First-principles data

HgZnSeTe (P3m1), (11-20) surface, 4.3 Å film; PBEsol; VBM depth below vacuum 5.54 eV
Al₂CuIr (Cmme, #67), (110) face, 6.4 Å thin film; r2SCAN; avg. NN distance rNN 2.511 Å; separation of the film's two opposite outermost atomic planes 4.542 Å; separation of the closest pair of atoms 2.461 Å
GaHf₆Sb₂ (P6̄2m, #189); MACE-MPA-0 (machine-learned potential); average volume per atom 21.0 A^3/atom
MoVPtSe₆, neutral selenium-site vacancy (next to 2 Mo and 1 V) in a sheet, calculated in a cell of 27 atoms; PBEsol; mean density of states in a window of roughly ±0.4 eV centred on EF 0.432 states/eV per atom
Ga₂SiS (I4̄2d, #122), antimony substitutional on silicon, Sb doping level: 6.25%; r2SCAN; unit cell dimension a 5.558 Å; lattice parameter c 11.29 Å; average distance from the impurity site to the 4 nearest atoms 2.601 Å; per-atom volume change ΔV/V0 1.283 %
orthorhombic AGS, antimony substitutional on sulfur (site 2 of 2), site fraction 1/16; r2SCAN; calculated HOMO-LUMO gap 0.520 eV
ZnBa₂O₃ (C2/c, #15), palladium substitutional on zinc, site fraction 1/4; r2SCAN (remark: doubtful); calculated width of the largest electronic gap close to EF 1.485 eV
InScSi₂O₇ (Imma, #74); SevenNet-0 (machine-learned potential); formation energy -2.62 eV/atom